First-principles data

Calculations on Sc2TeSe (space group P-6m2) (+4.5% uniaxial strain along [0001], other dimensions held) with PBEsol yield a phonon-limited resistivity at 300 K of 55.0 μΩ cm.

Calculations on PtCd5 intermetallic (space group P-6m2, #187) with PBEsol yield a phonon-limited resistivity at 300 K of 15.0 μΩ cm.

With PBEsol, we obtain for TiTaNiAu intermetallic (space group P4mm, #99) a phonon-limited resistivity at 300 K of 14.2 μΩ cm.

Calculations on the titanium indium germanide Ti6InGe (space group P-6m2, #187) with r²SCAN yield a phonon-limited resistivity at 300 K of 106.9 μΩ cm.